Simulation summary

CaRh2GaSi (P4/nmm) | r²SCAN | hyperbolic bandwidth: 0.00 eV | average interband ε₂ between 800 and 2500 nm: 43
TaNbB4 (No. 71) | r²SCAN | hyperbolic bandwidth: 0.00 eV | average interband ε₂ between 800 and 2500 nm: 30
Sr3MgZn (No. 63) | r²SCAN | hyperbolic bandwidth: 0.00 eV | average interband ε₂ between 800 and 2500 nm: 25
Sr2CuAsP (No. 59) | r2SCAN+rVV10 | hyperbolic bandwidth: 0.60 eV | average interband ε₂ between 800 and 2500 nm: 5.6
Sc2Ni3Al5 (Cmc21) | r²SCAN | hyperbolic bandwidth: 0.00 eV | average interband ε₂ between 800 and 2500 nm: 40
Sr2Zn7Si (No. 115) | r²SCAN | hyperbolic bandwidth: 0.00 eV | average interband ε₂ between 800 and 2500 nm: 35
YMgAg6 (C2/m) | r²SCAN | hyperbolic bandwidth: 0.00 eV | average interband ε₂ between 800 and 2500 nm: 39
ScMgAg3 (No. 63) | r²SCAN | hyperbolic bandwidth: 0.00 eV | average interband ε₂ between 800 and 2500 nm: 36